Task: estimate the r²SCAN result for BeAs [I-4m2].
Answer: net magnetic moment μ 0.00 μB/atom

Task: estimate the HSE result for K2Hf3O6(O2) [P21/m].
Answer: net magnetic moment μ 0.00 μB/atom

Task: estimate the GGA-PBEsol result for Mo2SiAs [P-6m2].
Answer: net magnetic moment μ 0.00 μB/atom

Task: estimate the revTPSS result for YInRh2O6 [Pmc21].
Answer: net magnetic moment μ 0.00 μB/atom

Task: estimate the HSE result for ZrOS [R-3m].
Answer: net magnetic moment μ 0.00 μB/atom

Task: estimate the optB88-vdW result for TiSnGe2Se6 [R3].
Answer: net magnetic moment μ 0.00 μB/atom

Q: What does r²SCAN+U give for TiGeVO6 [Pna21] (remark: the magnetic order is undecided)?
A: The net magnetic moment μ is 0.11 μB/atom.

Q: What does r²SCAN give for Fe8Sn [R-3]?
A: The net magnetic moment μ is 2.32 μB/atom.

Task: estimate the rev-vdW-DF2 result for PdRe2O8 [C2221].
Answer: net magnetic moment μ 0.00 μB/atom

Task: estimate the r²SCAN result for SrLaTiN3 [P4/nmm].
Answer: net magnetic moment μ 0.00 μB/atom

Task: estimate the r²SCAN+U result for Cu2ZnO4 [I41/amd].
Answer: net magnetic moment μ 0.00 μB/atom

Q: What does r²SCAN give for TaMo2Si6 [C222]?
A: The net magnetic moment μ is 0.00 μB/atom.

Task: estimate the r²SCAN+rVV10 result for Ca2SnSiO4IBr [P-1].
Answer: net magnetic moment μ 0.00 μB/atom

Task: estimate the vdW-DF3-opt2 result for La2AsI2 [R-3m].
Answer: net magnetic moment μ 0.00 μB/atom

Task: estimate the rev-vdW-DF2 result for Bi3PTe2Br2 [R3m].
Answer: net magnetic moment μ 0.00 μB/atom

Q: What does r²SCAN+rVV10 give for CsBiSb [C2/m]?
A: The net magnetic moment μ is 0.00 μB/atom.